## clean GaN(000-1)-(2×2) surface with Ga adatoms, neutral In atom on Ga's site, 1.05 nm² cell
rev-vdW-DF2//r2SCAN+rVV10 results
remark: r2SCAN+rVV10 missed its lab check
segregation energy from the sixth atomic layer to an adatom's place (negative if favourable): -1.18 eV
E_seg (layer 6 → layer 2), negative if favorable: -1.01 eV
segregation energy from layer 6 to layer 4, negative if favorable: -0.05 eV